bare W(110) surface, ordered monolayer of the thiol C6HF5S (R-SH → RS* + ½ H2, R = pentafluorophenyl), 4.04 molecules/nm², 2 per cell; rev-vdW-DF2; number of adsorbate–surface bonds averaged over the molecules 3.5 per molecule; mean bonding distance between sulfur in the molecule and tungsten in the surface 2.57 angstrom